{"formula": "Ca4Ag2InGa", "sg": "R-3m", "case": "(11-20) surface, 5.2 Å film", "xc": "r²SCAN+SOC", "remark": "doubtful: it includes the strain energy of another functional's geometry", "surface energy γ [J m⁻²]": 0.7}